First-principles data

ZnBi2F8 (space group C2/m) was studied in HSE, where its ΔE_f equals -2.45 eV per atom.

Within rVV10, Hf₂Ti₂Se₅Te₃ (space group Pm) is found to have a ΔE_f of -0.98 eV per atom.

Pb₂ZnSnSe₂Te₂ (space group P-1) was studied in SOGGA (remark: doubtful: it includes the strain energy of another functional's geometry), where its ΔE_f equals -0.29 eV per atom.

Within GGA-PBEsol, Ta₄InC₃ (space group P6₃/mmc) is found to have a ΔE_f of -0.60 eV per atom.

Within r²SCAN, Na3BaSr2AsSb2 (space group Amm2) is found to have a ΔE_f of -1.04 eV per atom.

Within HSE, ScAg₃P₂O₈ (space group C2/m) is found to have a ΔE_f of -2.03 eV per atom.

Within r²SCAN, SrLaCo (space group Cmcm) is found to have a ΔE_f of 0.11 eV per atom.

La8AuZn2 (space group C2/m) was studied in PBEsol+D3(BJ) (remark: doubtful: it includes the strain energy of another functional's geometry), where its ΔE_f equals -0.14 eV per atom.

Ca₂Zn₃Al (space group P6₃/mmc) was studied in r²SCAN, where its ΔE_f equals -0.33 eV per atom.

Ba₆IrPtAu₂ (space group R3) was studied in HSE, where its ΔE_f equals -0.50 eV per atom.

Within PET-OMat-S (machine-learned potential), V3W3Ge2 (space group R32) is found to have a ΔE_f of -0.16 eV per atom.

Ti₃AgAl₄ (space group P2/m) was studied in r²SCAN, where its ΔE_f equals -0.33 eV per atom.

Within r²SCAN+SOC, TiAu₂Zn₂ (space group Cmcm) is found to have a ΔE_f of -0.32 eV per atom.

Within rSCAN, Cu₂BiSbS₂F₄ (space group Amm2) (remark: doubtful: it includes the strain energy of another functional's geometry) is found to have a ΔE_f of -1.40 eV per atom.

Within optB88-vdW, Ti₄NbGa₃ (space group I4/mmm) (remark: doubtful: it includes the strain energy of another functional's geometry) is found to have a ΔE_f of -0.39 eV per atom.

ScIn₃Ti₂Zn₂N₂ (space group Fmmm) was studied in PET-OMat-S (machine-learned potential), where its ΔE_f equals -0.20 eV per atom.

Ca₄CuSe₅ (space group Immm) was studied in r²SCAN, where its ΔE_f equals -1.76 eV per atom.

Within r²SCAN+D3(BJ), a sheet of VTe5 (space group Cmcm) (1 layer) is found to have a ΔE_f of -0.10 eV per atom.

ScAuSn (space group P-62m) was studied in AM05 (remark: doubtful: it includes the strain energy of another functional's geometry), where its ΔE_f equals -0.66 eV per atom.

Zr₂NiP₂ (space group P6₃/mmc) was studied in r²SCAN, where its ΔE_f equals -1.43 eV per atom.

Ca2Pd2Al4SiGe (space group Amm2) was studied in r²SCAN, where its ΔE_f equals -0.73 eV per atom.

Pd₂SiGeSe₆ (space group Cm) was studied in LDA (remark: doubtful: it includes the strain energy of another functional's geometry), where its ΔE_f equals -0.30 eV per atom.

ScVFe₂ (space group P4/mmm) was studied in PET-OMat-S (machine-learned potential), where its ΔE_f equals -0.15 eV per atom.

Within GGA-PBEsol, AgNi3In (space group C2/m) is found to have a ΔE_f of 0.05 eV per atom.